{"formula": "Mg3V2O8", "sg": "R-3m", "xc": "hybrid DFT (HSE06)", "computed VBM–CBM gap [eV]": 5.1, "experimental value": "Mg3V2O8 (Cmce): optical gap 3.85 eV (fundamental absorption boundary, optical absorption)"}
{"formula": "orthorhombic silicon carbide(610)", "sg": "Pbca", "case": "slab: large", "xc": "the study of adsorption in HSE06 (starting from r2SCAN's structures)", "HSE06-calculated hydrogen adsorption energy ΔE_H [eV]": -0.96}
{"formula": "Zn5SeS4", "sg": "R3m", "xc": "HSE06+D3", "magnetic moment [μ_B/atom]": 0.0}
{"formula": "orthorhombic Ce2O9P2(100)", "sg": "Cmce", "case": "on: cation", "xc": "r2SCAN+U", "adsorption energy E_ads of H2O on a surface metal or metalloid cation [eV]": -0.87, "adsorption energy E_ads of NH3 on a surface metal or metalloid cation [eV]": -1.01, "E_ads(H2O) − E_ads(NH3) on a metal or metalloid ion [eV]": 0.14}
{"formula": "orthorhombic ordered Cd0.5Zn0.5SnN2", "sg": "Pmn21", "xc": "hybrid DFT (HSE06)", "computed VBM–CBM gap [eV]": 0.8}
{"formula": "trigonal In19As14Te7", "sg": "P31m", "xc": "r2SCAN+rVV10", "remark": "with most of the surface rearranged", "flatness of the equilibrium crystal shape": 1.55, "average surface energy of the equilibrium crystal shape [J m-2]": 0.42, "5 nm particle formation energy [eV/atom]": -0.222}
{"formula": "orthorhombic BeBa2S2F2", "sg": "Ibam", "xc": "hybrid DFT (HSE06)", "computed VBM–CBM gap [eV]": 4.5}
{"formula": "orthorhombic Pa3AsN4", "sg": "Cmcm", "case": "temperature: 1600", "xc": "PET-MAD corrected by r2SCAN", "maximum minus minimum axial CTE (300–1600 K, MD with a DFT-corrected MLIP) [×10⁻⁶ K⁻¹]": 2.0}
{"formula": "triclinic ordered GaAlGe4.5Si0.5O13", "sg": "P-1", "xc": "G₀W₀@r2SCAN", "computed difference between the direct and fundamental G0W0 band gaps without excitonic effects [eV]": 0.02}
{"formula": "rhombohedral Sn2Li2Te3", "sg": "R-3m", "xc": "DFT (r2SCAN)", "modulus of elasticity in shear [GPa]": 22, "Young's modulus (Y) [GPa]": 55}
{"formula": "tetragonal Zn3Tc11W9Si37", "sg": "P4mm", "xc": "DFT (r2SCAN)", "theoretical density [g/cc]": 8.35, "decomposition energy ΔEd (compound minus competing phases) [meV atom⁻¹]": 44, "atomisation energy per atom [eV/atom]": 5.68, "electronic DOS g(EF) [per eV per atom]": 0.22}
{"formula": "tetragonal HgPd9Ca2", "sg": "P4/mmm", "case": "compare: mixture", "xc": "BEEF-vdW", "formation energy calculated with the BEEF-vdW functional [eV/atom]": -0.380, "BEEF-vdW ensemble spread in E_form [eV/atom]": 0.120, "spread in the energy relative to the mixture of competing phases [meV atom⁻¹]": 51, "ensemble probability of stability against decomposition into its competing phases [%]": 33}